Computed values

Q: What does PET-OMat-S (machine-learned potential) give for Hf2Zr3N5 in R-3m?
A: The cell volume per atom is 12 A^3/atom.

Task: estimate the PBE+U result for SrMn3Cr4O12 in Im-3.
Answer: cell volume per atom 11 A^3/atom

Task: estimate the DFT-PBEsol result for defect chalcopyrite zinc thiogallate.
Answer: cell volume per atom 20 A^3/atom

Q: What does DFT-PBEsol give for monoclinic magnesium zinc oxide MgZn$_{2}$O$_{3}$ in C2/m?
A: The cell volume per atom is 10 A^3/atom.

Task: estimate the DFT-PBE result for rhombohedral ordered SnS$_{0.5}$Se$_{0.5}$ in R$\bar{3}$m.
Answer: cell volume per atom 26 A^3/atom

Q: What does DFT-PBE give for Ag2CuSn in Pmm2 (+1% biaxial strain in the (001) plane)?
A: The cell volume per atom is 18 A^3/atom.

Q: What does PBE+D2 give for cubic ordered GaAs$_{0.75}$P$_{0.25}$ in P$\bar{4}$3m?
A: The cell volume per atom is 22 A^3/atom.

Task: estimate the GFN1-xTB (tight binding) result for Al3PAs2 in I-4m2 (+1.5% uniaxial strain along [100]).
Answer: cell volume per atom 22 A^3/atom